Calculated properties

At the a dielectric-dependent hybrid with spin–orbit coupling level, the BaxSr1−xTiO3 (x = 0.5)/La0.5Y0.5Al0.75Ga0.25O3 heterojunction on NdGaO3(001) shows a valence band discontinuity ΔEv (positive if higher in Ba0.5Sr0.5TiO3) of 0.454 eV, a theoretical Eg(Ba0.5Sr0.5TiO3) of 3.298 eV and a theoretical Eg(La0.5Y0.5Al0.75Ga0.25O3) of 6.801 eV.

According to a dielectric-dependent hybrid with spin–orbit coupling, the SrHfxSn1−xO3 (x = 0.25)/LaxY1−xScO3 (x = 0.5) heterojunction on NdScO3(001) has a valence band discontinuity ΔEv (positive if higher in SrHf0.25Sn0.75O3) of -0.673 eV, a theoretical Eg(SrHf0.25Sn0.75O3) of 5.420 eV and a theoretical Eg(La0.5Y0.5ScO3) of 6.266 eV.

At the a dielectric-dependent hybrid with spin–orbit coupling level, LaLuO3/BaZr0.75Sn0.25O3 on LaLuO3(001) shows a valence band discontinuity ΔEv (positive if higher in LaLuO3) of 0.734 eV, a theoretical Eg(LaLuO3) of 6.562 eV and a theoretical Eg(BaZr0.75Sn0.25O3) of 5.441 eV.

According to HSE06 with spin–orbit coupling, the AlAs1−xPx (x = 0.8125)/ZnxCd1−xS (x = 0.625) heterojunction on Al0.3125Ga0.6875P(110) has a valence band discontinuity ΔEv (positive if higher in AlAs0.1875P0.8125) of 0.726 eV, a theoretical Eg(AlAs0.1875P0.8125) of 2.020 eV and a theoretical Eg(Zn0.625Cd0.375S) of 2.724 eV.

At the HSE06 with spin–orbit coupling level, Ge/In0.3125Al0.6875P on Ge(110) shows a valence band discontinuity ΔEv (positive if higher in Ge) of 1.426 eV, a theoretical Eg(Ge) of 0.716 eV and a theoretical Eg(In0.3125Al0.6875P) of 2.173 eV.

According to a dielectric-dependent hybrid with spin–orbit coupling, the YLuO3/PbZrxSn1−xO3 (x = 0.75) heterojunction on YLuO3(001) has a valence band discontinuity ΔEv (positive if higher in YLuO3) of -0.235 eV, a theoretical Eg(YLuO3) of 6.357 eV and a theoretical Eg(PbZr0.75Sn0.25O3) of 3.521 eV.

According to a dielectric-dependent hybrid with spin–orbit coupling, the LaGaO3/La0.5Bi0.5Al0.25Sc0.75O3 heterojunction on La0.5Bi0.5Al0.25Sc0.75O3(001) has a valence band discontinuity ΔEv (positive if higher in LaGaO3) of -0.712 eV, a theoretical Eg(LaGaO3) of 5.504 eV and a theoretical Eg(La0.5Bi0.5Al0.25Sc0.75O3) of 4.074 eV.

According to a dielectric-dependent hybrid with spin–orbit coupling, the Sr0.5Ca0.5Zr0.5Ti0.5O3/CaZrO3 heterojunction on Sr0.5Ca0.5Zr0.5Ti0.5O3(001) has a valence band discontinuity ΔEv (positive if higher in Sr0.5Ca0.5Zr0.5Ti0.5O3) of 0.252 eV, a theoretical Eg(Sr0.5Ca0.5Zr0.5Ti0.5O3) of 4.692 eV and a theoretical Eg(CaZrO3) of 6.200 eV.

At the a dielectric-dependent hybrid with spin–orbit coupling level, the BiAlxSc1−xO3 (x = 0.25)/KxNa1−xNbO3 (x = 0.5) heterojunction on PrScO3(001) shows a valence band discontinuity ΔEv (positive if higher in BiAl0.25Sc0.75O3) of 0.486 eV, a theoretical Eg(BiAl0.25Sc0.75O3) of 3.201 eV and a theoretical Eg(K0.5Na0.5NbO3) of 2.875 eV.

According to HSE06 with spin–orbit coupling, the GaN/In0.25Al0.1875Ga0.5625N heterojunction on GaN(0001) (remark: this method failed a lab check: barrier for holes) has a valence band discontinuity ΔEv (positive if higher in GaN) of -0.079 eV.

According to HSE06 with spin–orbit coupling, the Hg0.125Zn0.875S0.6875Te0.3125/InxGa1−xP (x = 0.625) heterojunction on Ge(110) has a valence band discontinuity ΔEv (positive if higher in Hg0.125Zn0.875S0.6875Te0.3125) of -0.117 eV, a theoretical Eg(Hg0.125Zn0.875S0.6875Te0.3125) of 1.778 eV and a theoretical Eg(In0.625Ga0.375P) of 1.761 eV.

At the a dielectric-dependent hybrid with spin–orbit coupling level, the SrZrxTi1−xO3 (x = 0.5)/KNbxSb1−xO3 (x = 0.25) heterojunction on KNb0.25Sb0.75O3(001) shows a valence band discontinuity ΔEv (positive if higher in SrZr0.5Ti0.5O3) of 0.455 eV, a theoretical Eg(SrZr0.5Ti0.5O3) of 4.572 eV and a theoretical Eg(KNb0.25Sb0.75O3) of 3.201 eV.

According to a dielectric-dependent hybrid with spin–orbit coupling, Sr0.5Pb0.5TiO3/SrTiO3 on Sr0.5Pb0.5TiO3(001) has a valence band discontinuity ΔEv (positive if higher in Sr0.5Pb0.5TiO3) of 0.818 eV, a theoretical Eg(Sr0.5Pb0.5TiO3) of 2.560 eV and a theoretical Eg(SrTiO3) of 3.439 eV.

According to a dielectric-dependent hybrid with spin–orbit coupling, the AgNbO3/KxAg1−xTaO3 (x = 0.5) heterojunction on K0.5Ag0.5TaO3(001) has a valence band discontinuity ΔEv (positive if higher in AgNbO3) of 0.561 eV, a theoretical Eg(AgNbO3) of 2.267 eV and a theoretical Eg(K0.5Ag0.5TaO3) of 3.584 eV.

At the a dielectric-dependent hybrid with spin–orbit coupling level, the Ba0.5Pb0.5Sn0.5Ti0.5O3/SrZrO3 heterojunction on Ba0.5Pb0.5Sn0.5Ti0.5O3(001) shows a valence band discontinuity ΔEv (positive if higher in Ba0.5Pb0.5Sn0.5Ti0.5O3) of 0.675 eV, a theoretical Eg(Ba0.5Pb0.5Sn0.5Ti0.5O3) of 4.089 eV and a theoretical Eg(SrZrO3) of 5.877 eV.

At the a dielectric-dependent hybrid with spin–orbit coupling level, the β-(AlxIn1−x)2O3 (x = 0.75)/β-(AlxGa1−x)2O3 (x = 0.125) heterojunction on β-Al1.5In0.5O3(−201) (remark: this method failed a lab check: barrier for holes) shows a valence band discontinuity ΔEv (positive if higher in β-Al1.5In0.5O3) of -0.061 eV.